With r²SCAN0, we obtain for Sr6HfO8 in Fm-3m an energy of formation of -3.18 eV/atom. With OFR2, we obtain for B2 FeCo in Pm-3m an energy of formation of -0.11 eV/atom. Calculations on trigonal Mg2Ga2Se5 in P-3m1 with r²SCAN+rVV10 yield an energy of formation of -1.04 eV/atom. With DFT (r2SCAN), we obtain for rhombohedral CuGe64 in R-3m an energy of formation of 0.03 eV/atom. With DFT (r2SCAN), we obtain for YFe2 in P63/mmc an energy of formation of 0.05 eV/atom. With r²SCAN+U, we obtain for monoclinic Ti2SnO6 in C2/m an energy of formation of -2.71 eV/atom. Calculations on monoclinic CaNiSi in P21/c with DFT (r2SCAN) yield an energy of formation of -0.60 eV/atom. With DFT (r2SCAN), we obtain for InAl53N54 in R3 an energy of formation of -1.60 eV/atom. Calculations on triclinic Sc15W16SbN48 in P1 (ISPIN = 1) with r²SCANh yield an energy of formation of -1.01 eV/atom. With r²SCANh, we obtain for half-Heusler ZrIrAs an energy of formation of -1.16 eV/atom. With r²SCAN+rVV10, we obtain for Cd24Be7CrSe32 in P-43m an energy of formation of -0.73 eV/atom. Calculations on trigonal LiZr3Te6 in P-3m1 with r²SCAN+D4 yield an energy of formation of -1.09 eV/atom. Calculations on rhombohedral HgSiF6 in R-3 with r²SCAN+rVV10 yield an energy of formation of -2.78 eV/atom. With r²SCANh, we obtain for tetragonal MnGaSi in I4/mmm an energy of formation of 0.11 eV/atom. With r²SCAN+rVV10, we obtain for triclinic In24VSi11S36 in P1 an energy of formation of -0.57 eV/atom. With DFT (r2SCAN), we obtain for monoclinic Mg6Pt5Cu in P2/m an energy of formation of -0.78 eV/atom. Calculations on hexagonal UCo6Ge6 in P6/mmm with DFT (r2SCAN) yield an energy of formation of -0.10 eV/atom. Calculations on rhombohedral Pr2PdZn16 in R3m with DFT (r2SCAN) yield an energy of formation of -0.34 eV/atom. Calculations on orthorhombic NdTe3 in Cmcm with rev-vdW-DF2 yield an energy of formation of -1.02 eV/atom. With DFT (r2SCAN), we obtain for ZrCl in Fm-3m (no spin) an energy of formation of -0.40 eV/atom. When ZrCl (R-3m) is measured, the formation enthalpy is -63 kcal/mol, or -1.37 eV/atom (single crystal, 298.15 K). With DFT (r2SCAN), we obtain for tetragonal PdB2O4 in I-42d an energy of formation of -1.99 eV/atom. With DFT (r2SCAN), we obtain for Mg32Pt16GaSn15 in Fmm2 an energy of formation of -0.61 eV/atom. Calculations on tetragonal BaAg2F4 in I41/a with DFT (r2SCAN) yield an energy of formation of -2.41 eV/atom. With DFT (r2SCAN), we obtain for tetragonal Tm3Mg2Al in P4/mmm an energy of formation of -0.21 eV/atom.